compound & system & method & remark & stable charge with the Fermi level at the VBM of InAs [e] & stable charge with the Fermi level at the CBM of InAs [e] \\
\hline
As monovacancy near the interface of Al$_2$O$_3$-capped, In-terminated InAs(001) & 8.2 Å into the InAs from interface 2, the lower cation-terminated (001) face of InAs against Al2O3, at a site bonded to 4 In & TASK & one site in one model; shallow levels aren't counted & 1 & -1 \\